Computed values

According to DFT-r2SCAN, Zn₂Ta₃N (space group P4₁32) has a n(Ta 5d) per atom summed over filled states of 4.1, an E_F-referenced center of mass of the occupied Ta 5d partial DOS of -2.70 eV, a n(Zn 3d) per atom summed over filled states of 9.9, an E_F-referenced center of mass of the occupied Zn 3d partial DOS of -7.50 eV, a n(N 2p) per atom summed over filled states of 4.1 and an E_F-referenced center of mass of the occupied N 2p partial DOS of -6.17 eV.
According to DFT-r2SCAN, ordered CaCu₂As₁.₅P₀.₅ (space group P-4m2) has a n(P 3p) per atom summed over filled states of 4.0 and an E_F-referenced center of mass of the occupied P 3p partial DOS of -4.01 eV.